Simulation summary

1. orthorhombic BiNb3TaAsP2 [#25], 1 + 1 superlattice: PET-OMAD-S (machine-learned potential) Debye temperature from elastic wave velocities 330.6 K
2. CuAu-ordered GaSb0.5As0.5 [#115], 1 + 1 superlattice: DFT-LDA (remark: doubtful: the k-mesh, or the interpolation on it, may be too coarse) Debye temperature from elastic wave velocities 279.0 K
3. monoclinic PdNiCo2Si3Ge [#6], 1 + 1 superlattice: MACE-MPA-0 (machine-learned potential) Debye temperature from elastic wave velocities 451.7 K
4. tetragonal ordered Al0.5Ga0.5P [#115], 1 + 1 superlattice: WC Debye temperature from elastic wave velocities 469.4 K